- NH2/NH-terminated β-Si3N4(0001) (6.0 NH2/nm², 6.0 NH/nm²), etch step (*N)2(*NH)SiF + HF(g) → (*N)2SiF2···*NH2 (HF adding across the Si-N back bond (to *NH); biaxially strained by +4%), periodic slab with a lateral area of 1.62 nm²: transition-state theory on RPBE//r²SCAN+rVV10 (remark: r2SCAN+rVV10 missed its lab check on barriers; a higher saddle may lie on the way) log10(k/s⁻¹) for barrier crossing from the adsorbed state at 25 °C -14.3, log10(k/s⁻¹) for barrier crossing from the adsorbed state at 250 °C -2.8, log10(k/s⁻¹) for barrier crossing from the adsorbed state at 600 °C 3.2
- In_i near the a-Al2O3/a-InGaZn4O7 interface, distance to interface 2 = 0.7 Å, in a-InGaZn4O7, CN(O) = 5 at q = +3, CN(O) = 5 at q = +1: DFT-HSE06 (remark: one site in one model; the defect moves or rebonds away from this site) total spin magnetic moment (q = +1) 0.00 μB, shortest interatomic distance from the In atom to a bonded neighbour, O, charge state +1 2.109 Å, IAO charge on the indium atom (q = +1) 1.15 e
- single Cr atom adsorbed on clean InAs(110): r²SCAN+rVV10 (remark: this method missed its lab check on metal adatoms; the adatom is metastable, as it's lower once it enters or rearranges the surface; it lies within the top layers, so is no ordinary adatom) adatom adsorption energy E_ads (gas-phase atom as zero, negative if bound) -2.194 eV
- titanium monosilicide in Pnma, orthorhombic, dissolved Mn, chemical potentials bounded by the elemental phases or spontaneous vacancy formation, competing compounds not considered: PBEsol on r²SCAN geometries (remark: not checked against measurements) Ti-rich equilibrium activation enthalpy of interstitial diffusion, with its most stable site as the zero of energy 3.56 eV, Si-rich equilibrium activation enthalpy of interstitial diffusion, with its most stable site as the zero of energy 3.81 eV